Computed values

DFT-HSE06 gives a neutral Zr-site vacancy (site 3 of 3) in Zr3MoSi2 [Pmc2_1, No. 26] (24-atom supercell) a mean density of states in a window of roughly ±0.4 eV centred on E_F of 0.590 states/eV per atom.
DFT-PBEsol predicts that Cu-site Li in BaCu2Al3 [P6/mmm, No. 191] (1 in every 12 substituted) has a mean density of states in a window of roughly ±0.4 eV centred on E_F of 0.373 states/eV per atom.
OFR2 predicts that a neutral Bi interstitial in Sr2BiF2 [I4/mmm] (25-atom cell) has a mean density of states in a window of roughly ±0.4 eV centred on E_F of 0.161 states/eV per atom.
DFT-r2SCAN gives V8Zn [I4/mmm, No. 139] a mean density of states in a window of roughly ±0.4 eV centred on E_F of 1.185 states/eV per atom.
r²SCAN+SOC predicts that a neutral native Ta interstitial in VTaCSi [P-3m1, No. 164] (32-atom supercell) has a mean density of states in a window of roughly ±0.4 eV centred on E_F of 0.442 states/eV per atom.
DFT-HSE06 predicts that Li3PrSb2 [P-3m1] (remark: doubtful: the run may have ended in a false, metastable or unconverged electronic or spin state) has a mean density of states in a window of roughly ±0.4 eV centred on E_F of 0.457 states/eV per atom, a spin polarization P close to the Fermi level of 77.17 % and a maximum atom-resolved spin moment of 2.226 Bohr magnetons.
DFT-r2SCAN predicts that Ni-site Pd (site 3 of 3) in LaY2Ni9 [C2/m, No. 12] (1 in every 27 substituted) has a mean density of states in a window of roughly ±0.4 eV centred on E_F of 0.945 states/eV per atom.
DFT-HSE06 gives a neutral Sn interstitial in GeSi3C3Sn [P1] (32-atom cell) a mean density of states in a window of roughly ±0.4 eV centred on E_F of 0.091 states/eV per atom.
DFT-r2SCAN predicts that a neutral In-on-Ge antisite in Sr3AuIn3Ge2 [P31m, No. 157] (27-atom supercell) has a mean density of states in a window of roughly ±0.4 eV centred on E_F of 0.289 states/eV per atom.
r²SCAN+SOC gives a neutral Au vacancy in Y3AuAl3Si2 [P31m] (54-atom cell) a mean density of states in a window of roughly ±0.4 eV centred on E_F of 0.395 states/eV per atom.
MS-PBEl gives Ti-site Mn in TiCo2NiSi5 [P3m1, No. 156] (1 in every 4 substituted) a mean density of states in a window of roughly ±0.4 eV centred on E_F of 0.359 states/eV per atom, a spin polarization P close to the Fermi level of 0.49 %, a total spin magnetic moment of the cell of 1.683 Bohr magnetons and a maximum atom-resolved spin moment of 2.471 Bohr magnetons.
MS-PBEl gives Zn substituting for Al in ZrRuAl [P31m] (1 in 9) a mean density of states in a window of roughly ±0.4 eV centred on E_F of 0.681 states/eV per atom.
DFT-r2SCAN predicts that TaMo3Se2S4Te2 [Cm, No. 8] has a mean density of states in a window of roughly ±0.4 eV centred on E_F of 0.288 states/eV per atom.
DFT-HSE06 predicts that Ca2Pd3Bi [R-3m] has a mean density of states in a window of roughly ±0.4 eV centred on E_F of 0.400 states/eV per atom, a G_H of 26.92 GPa, a polycrystalline Young's modulus (Hill) of 72.28 GPa, an elastic modulus C11 of 114.1 GPa, an elastic modulus C12 of 41.68 GPa and an elastic modulus C13 of 61.16 GPa.
SG4 predicts that a neutral Cu-on-Ni antisite in Co2NiCuAl4 [Amm2, No. 38] (32-atom supercell) has a mean density of states in a window of roughly ±0.4 eV centred on E_F of 0.474 states/eV per atom.
DFT-HSE06 gives vanadium-site Mn in paramontroseite vanadium(IV) oxide (1 in every 8 substituted) a mean density of states in a window of roughly ±0.4 eV centred on E_F of 0.001 states/eV per atom, a total spin magnetic moment of the cell of 10 Bohr magnetons and a maximum atom-resolved spin moment of 2.813 Bohr magnetons.